Computed values

CdAl2Se4 in Fd-3m by r2SCAN => formation energy -0.92 eV/atom
YRu<sub>2</sub>RhGa<sub>4</sub> in #166 by r2SCAN => permittivity at 633 nm (ε1) 1.4, permittivity at 633 nm (ε2) 21